DFT results

compound  case  method  remark  initial-state Ga 1s binding-energy shift (relative to its element's mean in the defect-free film) [eV]  initial-state Ga 1s binding-energy shift (relative to the same atom without the defect) [eV]
reduced-density amorphous InGaZnO4 (ρ = 5.53 g cm⁻³)  Ga atom (bonded to 4 O; 3.69 Å from the defect) at an O vacancy holding one H (charge +1; as H on metal; the missing O was bonded to 3 In and 1 Zn; nearest metals In at 1.8 Å, In at 2.5 Å, In at 2.8 Å, In at 2.9 Å and Zn at 3.0 Å)  DFT (r2SCAN)  not checked against measurements; a learned potential made the glass; without the cell's charged background, about 0.2 eV higher per unit of positive charge; with the core hole its sign may differ  0.02  0.13